Simulation summary

TaRhCoZn [F-43m, cubic], +1.2% biaxial strain in the (110) plane; TM; density of states within about 0.2 eV of the Fermi level 0.406 states/eV per atom; mean Fermi velocity 2.940 10⁵ m/s; spin polarisation near the Fermi level 91.43 %; largest spin moment on one atom 0.966 μB
ZrRh5 [Cmmm, orthorhombic]; r2SCAN meta-GGA; density 11.33 g/cm³; mean distance to the nearest neighbour 2.706 Å; lattice constant a 3.880 Å; lattice constant b 11.79 Å; lattice constant c 3.883 Å; mean distance from the Zr site to its 12 nearest neighbours 2.775 Å
TiWRu2Si4 [P2/m, monoclinic]; PET-OMat-S (machine-learned potential); bulk modulus 184 GPa
WTi2Ge2Si4 [C2/m, monoclinic]; r2SCAN meta-GGA; theoretical band gap 0.00 eV
CaAgTeCl [R-3m, rhombohedral]; DFT-LDA; mean electron mass 0.23 electron masses
Sn3Si3N8 [C2]; GW (G0W0@r2SCAN); theoretical band gap 2.84 eV
In3Ga2P4As [I-4m2], at 1.5 GPa; r2SCAN meta-GGA; hole mass (harmonic mean over directions) 0.180 m_e
NbWS3Se [R3m]; GFN1-xTB (tight binding); density of states within about 0.2 eV of the Fermi level 0.741 states/eV per atom
Rb2K2HgP2 [R-3m]; r2SCAN meta-GGA; hole mass (harmonic mean over directions) 2.040 m_e; shear modulus (Hill average) 8.38 GPa; Young's modulus (Hill average) 21.56 GPa; elastic constant C11 29.37 GPa; elastic constant C12 11.58 GPa
Co3PtCu4 [P2/m], -1.6% biaxial strain in the (001) plane; r2SCAN meta-GGA; density of states within about 0.2 eV of the Fermi level 0.624 states/eV per atom; spin polarisation near the Fermi level -52.81 %; largest spin moment on one atom 1.966 μB; energy relative to the unstrained cell 2.699 meV/atom; mean in-plane stress, positive in tension -2.218 GPa
Ba2UCrO6 [Fm-3m]; r2SCAN meta-GGA; bulk modulus 152 GPa
AgRu [Pm-3m]; DFT (PBEsol); density of states within about 0.2 eV of the Fermi level 1.444 states/eV per atom; mean Fermi velocity 3.748 10⁵ m/s; energy relative to the P4/mmm structure 223.4 meV/atom
BeAs2 [C2/c, monoclinic], at 16 GPa; TM (remark: doubtful); mean electron mass 0.36 electron masses
MoMnIrGe [F-43m, cubic], -2% uniaxial strain along [001]; DFT (PBEsol) (remark: doubtful); orbital moment of the most magnetic element 0.057 μB; energy relative to the unstrained cell 3.842 meV/atom; uniaxial stress, positive in tension -4.459 GPa
CaNiSi2 [P6_3/mmc, hexagonal]; DFT-LDA; density of states within about 0.2 eV of the Fermi level 0.317 states/eV per atom
U4B3C5 [Pmm2, orthorhombic], +1.2% uniaxial strain along [100]; rVV10+SOC; density of states within about 0.4 eV of the Fermi level 1.361 states/eV per atom
RbNaTa2O6 [Amm2], on the lattice of KNaTa2O6; r2SCAN+rVV10; mean electron mass 0.42 electron masses
ordered AlP0.25As0.75 [Amm2, orthorhombic]; r2SCAN meta-GGA; hole mass (harmonic mean over directions) 0.287 m_e; shear modulus (Hill average) 46.86 GPa; Young's modulus (Hill average) 117.6 GPa; Poisson's ratio (Hill average) 0.255; Vickers hardness (empirical estimate) 7.076 GPa
Mg4Pt2PdIn [R-3m, rhombohedral]; HSE06 hybrid DFT; density of states within about 0.2 eV of the Fermi level 0.279 states/eV per atom
CoCu [R-3m, rhombohedral], at 10 GPa; SevenNet-0 (machine-learned potential); volume 10.8 Å³ per atom
Ca3Cu2O5 [Immm, orthorhombic], +0.5% biaxial strain in the (010) plane; DFT-LDA; theoretical band gap 0.00 eV
BaSr2FeO5 [Immm], no spin; DFT (PBEsol); volume 13.9 Å³ per atom
TiRu2Si [Fm-3m, cubic], -0.5% uniaxial strain along [110]; DFT (PBEsol); volume 13.0 Å³ per atom
In2RuAlO6 [R-3, rhombohedral]; HSE06 hybrid DFT; net moment 0.10 μB per atom
Ti3Mg5 [Pmmm, orthorhombic]; r2SCAN meta-GGA; net moment 0.42 μB per atom
Mn2Co5Pt [P4mm, tetragonal]; DFT (PBEsol); density 10.63 g/cm³; mean distance to the nearest neighbour 2.451 Å; lattice constant a 2.733 Å; lattice constant c 12.55 Å; mean distance from the Co site to its first shell of neighbours 2.580 Å
VFeAs2 [Pmc2_1, orthorhombic], spins up-down-up-down; DFT-LDA; density of states within about 0.4 eV of the Fermi level 0.960 states/eV per atom; largest spin moment on one atom 0.743 μB; energy relative to the parallel start 29.16 meV per Fe atom
RuPdGe2Si2 [R-3m, rhombohedral]; MACE-MPA-0 (machine-learned potential); volume 16.8 Å³ per atom
Zn2Hg2SSe3 [P3m1, trigonal], +2.4% biaxial strain in the (0001) plane, other dimensions held; GAM; energy relative to the unstrained cell 7.975 meV/atom; mean in-plane stress, positive in tension 1.995 GPa
Rh4Zn3Sb [I4/mmm]; PBEsol+DMFT; largest lasting moment of a d shell in the paramagnet 0.019 μB; largest instantaneous moment of a d shell 1.080 μB; mass enhancement of the quasiparticles 1.097
K2SiAsP [Ima2, orthorhombic], -2.4% uniaxial strain along [001]; MACE-MPA-0 (machine-learned potential); volume 28.4 Å³ per atom
Ni12AlP3 [P4/mmm, tetragonal], at 3 GPa; HSE06 hybrid DFT; volume 10.3 Å³ per atom